{"compound": "monoclinic EuNbO4", "system": "Hf_Eu, substituted fraction x = 1/4", "method": "HSE06", "N(E) within ~0.4 eV of EF [states/eV per atom]": 0.155, "electron spin polarization in an energy window around EF [%]": 100, "total magnetic moment per cell [μ_B]": 19, "largest atomic spin magnetic moment [μ_B]": 6.345}
{"compound": "L12 MnNi3", "space_group": "Pm-3m", "method": "r2SCAN+rVV10", "N(E) within ~0.4 eV of EF [states/eV per atom]": 0.668, "electron spin polarization in an energy window around EF [%]": -24.09, "largest atomic spin magnetic moment [μ_B]": 3.617, "experimental value": "ordered moment = 3.18 μB (powder, for Mn, ordered, W = 0.905, neutron diffraction)"}
{"compound": "PdAl6Ge2", "space_group": "P31m", "system": "neutral H_i, cell size N_atoms = 27", "method": "PBEsol", "N(E) within ~0.4 eV of EF [states/eV per atom]": 0.296}
{"compound": "Sc10In3Sb3", "space_group": "P-62m", "system": "Ti_Sc (next to 3 In, 3 Sb and 2 Sc), substituted fraction x = 1/20", "method": "PBEsol", "N(E) within ~0.4 eV of EF [states/eV per atom]": 0.875, "electron spin polarization in an energy window around EF [%]": 1.04, "total magnetic moment per cell [μ_B]": 0.746, "largest atomic spin magnetic moment [μ_B]": 0.529}
{"compound": "Hf2PdAl3", "space_group": "P6_3/mmc", "system": "Si_Al, substituted fraction x = 1/18", "method": "r2SCAN+rVV10", "N(E) within ~0.4 eV of EF [states/eV per atom]": 0.717}
{"compound": "La3Pt3InGaSn", "space_group": "Pm", "method": "HSE12s", "N(E) within ~0.4 eV of EF [states/eV per atom]": 0.495}
{"compound": "W2Rh9Zn", "space_group": "P4/mmm", "system": "Ga_Zn, substituted fraction x = 1/4", "method": "PBEsol", "N(E) within ~0.4 eV of EF [states/eV per atom]": 0.745}
{"compound": "Cd3SnSe4", "space_group": "P4/mmm", "system": "neutral Se_Cd (site 1 of 2), cell size N_atoms = 32", "method": "r2SCAN+rVV10", "N(E) within ~0.4 eV of EF [states/eV per atom]": 0.108}
{"compound": "ZrNbSnS6", "space_group": "P3m1", "system": "As_S (site 5 of 6), substituted fraction x = 1/24", "method": "OFR2", "N(E) within ~0.4 eV of EF [states/eV per atom]": 0.331}
{"compound": "Ni17PtSi6", "space_group": "C2", "method": "GAM", "N(E) within ~0.4 eV of EF [states/eV per atom]": 0.771}
{"compound": "Pt2Si", "space_group": "P-62m", "system": "Al substituting for Pt (11-fold site), 8.33% Al", "method": "v2-sregTM", "N(E) within ~0.4 eV of EF [states/eV per atom]": 0.212}
{"compound": "IrNi2InB", "space_group": "P2/m", "system": "P_B, substituted fraction x = 1/6", "method": "PBEsol", "N(E) within ~0.4 eV of EF [states/eV per atom]": 0.472}
{"compound": "NbPtSi", "space_group": "Pnma", "system": "Fe_Pt, substituted fraction x = 1/8", "method": "PBEsol", "N(E) within ~0.4 eV of EF [states/eV per atom]": 0.555}
{"compound": "Mg3Pd12Al", "space_group": "P4/mmm", "system": "neutral Al-on-Mg antisite (site 2 of 2), 32-atom cell", "method": "r2SCAN-L", "N(E) within ~0.4 eV of EF [states/eV per atom]": 0.809}
{"compound": "LaAuAl3Ga3", "space_group": "P4mm", "method": "PBEsol", "N(E) within ~0.4 eV of EF [states/eV per atom]": 0.266, "enthalpy of mixing ΔH_mix from the P4/mmm end members LaAuGa6 and LaAuAl6 [meV atom⁻¹]": -18.13}
{"compound": "Ti5Ta5W2", "space_group": "C2/m", "method": "HSE06", "N(E) within ~0.4 eV of EF [states/eV per atom]": 0.921}